DFT results

Formula, Case, Functional, Remark, Result
2H-WSe2, "P_Se-N_Se, 2H polytype, at the measured lattice, charge 0, atom: W with 1 N at 1.98 Å, 1 P at 2.43 Å and 4 Se at 2.55 to 2.58 Å, 2.0 Å from the defect", HSE06 ΔSCF on r2SCAN geometries, "such values missed their lab check, which had only other elements", core-level W 4f binding-energy shift (relative to the perfect crystal) 0.05 eV
2H-WS2, "N_S-C_S, 2H polytype, at the measured lattice, charge -1, atom: W with 1 C at 2.03 Å, 1 N at 2.04 Å and 4 S at 2.38 to 2.39 Å, 2.0 Å from the defect", r2SCAN ΔSCF, "such values missed their lab check, which had only other elements", core-level W 4f binding-energy shift (relative to the perfect crystal) -0.60 eV; initial-state part of the W 4f shift (relative to the perfect crystal) -0.63 eV; final-state (screening) part of the W 4f shift (relative to the perfect crystal) 0.03 eV
"slab of orthorhombic Hf0.5Zr0.5O2 between the (001) faces of two tungsten electrodes, with a further 6.0 O atoms per square nanometre", W atom (bonded to 1 O at 2.16 Å and 10 W at 2.73 to 3.28 Å; bonded to the added O; 3.1 Å into the electrode from the electrode's outer plane that the polarization points towards) at interstitial O (3.0 Å into the electrode from the electrode's outer plane that the polarization points towards) in a stack, PBEsol ΔSCF on r2SCAN geometries, "atoms' shifts narrowly missed their lab check; one small model of the interface; the stack has a lower, rebuilt form", core-level W 4f binding-energy shift (relative to the same atom without the defect) 0.30 eV; initial-state part of the W 4f shift (relative to the same atom without the defect) 0.39 eV; final-state (screening) part of the W 4f shift (relative to the same atom without the defect) -0.09 eV
a-HfO2/ML-WSe2, W atom (bonded to 5 Se at 2.49 to 2.54 Å and 1 W at 3.09 Å; 2.5 Å from the defect's centre; 3.1 Å into the monolayer WSe2 from the interface) at a Se vacancy (charge -1; spin moment 1 μB; 1.6 Å into the monolayer WSe2 from the interface) in a stack, HSE06 ΔSCF on HSE06+D3(BJ) geometries, atoms' shifts narrowly missed their lab check; one small model of the interface; the mean of any spin-split line, core-level W 4f binding-energy shift (relative to the same atom without the defect) -0.73 eV